vdW-DF-cx predicts that AlB4N3P2 (R3m) has an average electron effective mass of 0.41 m0.
LDA predicts that Se3 Si1 Sn1 (P21/c, monoclinic) has an average electron effective mass of 0.46 m0.
PBEsol gives potassium mercury indium bromide (KHgInBr6) (P312, trigonal) an average electron effective mass of 0.39 m0.
PBEsol+D3(BJ) predicts that copper aluminum fluoride (CuAlF6) (R-3, rhombohedral) (remark: doubtful) has an average electron effective mass of 5.18 m0.
r²SCAN+rVV10 predicts that SrCdS2O8 (P-3m1) has an average electron effective mass of 0.59 m0.
r²SCAN+rVV10 gives lead mercury zinc selenide (PbHg2Zn2Se5) (I-4m2, tetragonal) (remark: doubtful) an average electron effective mass of 0.14 m0.
PBEsol gives Al3BN2P2 (P-4m2) (remark: doubtful: the gap is so narrow that the bands may be inverted) an average electron effective mass of 0.37 m0.
mBEEF gives sodium copper sulfide (NaCuS) (F-43m, cubic) an average electron effective mass of 0.17 m0.
r2SCAN predicts that francium silver gallium fluoride (Fr2AgGaF6) (Fm-3m, cubic) has an average electron effective mass of 0.42 m0.
N12 gives Ge1 Hf2 S4 Se2 (Cm, monoclinic) an average electron effective mass of 0.76 m0.
PBEsol gives H1 N1 Sr1 (Cmcm, orthorhombic) an average electron effective mass of 0.30 m0.
rVV10 predicts that magnesium lead iodide (MgPb2I6) (C2/m, monoclinic) has an average electron effective mass of 0.37 m0.
PBEsol predicts that strontium copper bismuth telluride (SrCuBiTe3) (P21/m, monoclinic) has an average electron effective mass of 0.20 m0.
PBEsol gives sodium bismuth indium selenide (Na2BiInSe4) (P2/m, monoclinic) an average electron effective mass of 0.16 m0.
TASK predicts that ordered ZnIn0.5Ga1.5O4 (R-3m, rhombohedral) has an average electron effective mass of 0.28 m0.
LDA predicts that Br1 Cl2 Rb1 (P63/mmc, hexagonal) has an average electron effective mass of 1.27 m0.
HSE06 gives Ba2 O6 Sb1 Y1 (R-3, rhombohedral) an average electron effective mass of 0.40 m0.
HSE06 gives Na4Zr2Se3S3 (Cm) (remark: doubtful) an average electron effective mass of 0.90 m0.
PBEsol gives ordered Li0.2K0.4Rb0.4F (C2/m, monoclinic) an average electron effective mass of 0.55 m0.
MGGAC predicts that yttrium aluminum gallium nitride (YAl2Ga2N5) (R3m, rhombohedral) has an average electron effective mass of 0.28 m0.
HISS predicts that Al4 As2 N1 P1 (P3m1, trigonal) has an average electron effective mass of 0.21 m0.
LAK predicts that Ag1 Au1 Cu1 P1 Se4 (I-4, tetragonal) has an average electron effective mass of 0.07 m0.
r2SCAN gives strontium aluminum sulfide (SrAl2S4) (I422, tetragonal) an average electron effective mass of 0.59 m0.
LDA gives ordered ZnS0.8Se0.2 (I-4, tetragonal) an average electron effective mass of 0.15 m0.
mTASK predicts that BaNb2O6 (C2/m) has an average electron effective mass of 1.09 m0.
TASK predicts that magnesium thorium nitride (MgThN2) (Pmmn, orthorhombic) has an average electron effective mass of 0.44 m0.
LDA gives Te2As2S (R-3m) an average electron effective mass of 0.09 m0.
LDA (VWN) predicts that cesium lead antimonide (CsPbSb) (P63mc, hexagonal) has an average electron effective mass of 0.25 m0.
optPBE-vdW gives ordered Hf0.25Ti0.25Zr0.5S1.5Se0.5 (Cm, monoclinic) (remark: doubtful) an average electron effective mass of 0.65 m0.
PBEsol gives ordered NaSbS0.5TeSe0.5 (P1, triclinic) (remark: doubtful: the gap is so narrow that the bands may be inverted) an average electron effective mass of 0.12 m0.
HSE06 gives B1 Cu1 Hg1 Se4 Zn1 (I-4, tetragonal) an average electron effective mass of 0.13 m0.
LAK predicts that ZrHgSe2 (R-3m) has an average electron effective mass of 0.39 m0.